Computed values

According to PBE, Co2NiSi6 in I4/mmm (+0.8% biaxial strain in the (110) plane) has a unit-cell edge length a of 3.805 Å, a c of 16.28 Å, a D_calc of 4.862 g cm⁻³, an average nearest-neighbor distance of 2.323 Å, a minimum distance from Co to its nearest neighbors of 2.311 Å and a distance from Co to its farthest first-shell neighbor of 2.344 Å.